Calculated properties

Compound, System, Theory, Remark, Initial-state O 1s binding-energy shift (relative to its element's mean in the defect-free film) [eV], Initial-state O 1s binding-energy shift (relative to the same atom without the defect) [eV]
amorphous Ga2O3, "O atom (bonded to 4 Ga; 2.48 Å from the defect) at an O vacancy (charge 0; the missing O was bonded to 3 Ga; nearest metals Ga at 1.6 Å, Ga at 1.7 Å, Ga at 1.8 Å, Ga at 3.2 Å and Ga at 3.4 Å)", r2SCAN meta-GGA, not checked against measurements; a learned potential made the glass; with the core hole its sign may differ, -0.11, 0.09
a-InZnO (In:Zn = 1:2), "O atom (bonded to 1 In and 4 Zn; 2.83 Å from the defect) at an O vacancy holding one H (charge -1; as H on metal; the missing O was bonded to 2 In and 2 Zn; nearest metals Zn at 1.9 Å, In at 2.1 Å, In at 2.3 Å, Zn at 2.7 Å and Zn at 3.2 Å)", r2SCAN meta-GGA, "not checked against measurements; a learned potential made the glass; it may ionize in a larger cell; metals trap two of the electrons, and in HSE06 such forms are almost never as stable as charge +1; without the cell's charged background, about 0.2 eV higher per unit of positive charge; with the core hole its sign may differ", 0.01, 0.11